Calculated properties

formula	space group	system	method	plasma frequency ω_p of the free electrons [eV]
Te5Se	No. 139	-	r2SCAN+rVV10, from the optical spectrum	9.81
NaCu2	No. 227	-	r2SCAN, from the optical spectrum	5.87
Co2AlSi	No. 225	-	r2SCAN, from the optical spectrum	5.75
Cs2Rb4O	No. 142	wavelength: 633, thickness: 10	PBEsol, from the optical spectrum	2.12
gamma-MoC	P-6m2	-	r2SCAN, from the optical spectrum	4.17
LiTe3	No. 229	wavelength: 633, thickness: 10	r2SCAN+rVV10, from the optical spectrum	7.08
Lu2Sc4SiS5	C2/m	-	r2SCAN, from the optical spectrum	4.68
K2NiF4-type Sr2MoO4	-	-	r2SCAN, from the optical spectrum	2.39
Cu2Ge	No. 189	-	r2SCAN, from the optical spectrum	6.30
Li3MgHf12N16	No. 12	-	r2SCAN, from the optical spectrum	4.04
Sc3S4	No. 12	-	r2SCAN, from the optical spectrum	2.17
Na2Zn9Al8	No. 166	-	r2SCAN, from the optical spectrum	4.81